Calculated properties

* ordered BeS0.5Se0.5 (P-4m2, #115), +1% isotropic strain within the (100) plane: vdW-DF3-opt2 computed smallest valence-to-conduction band gap at the same k-point 2.689 eV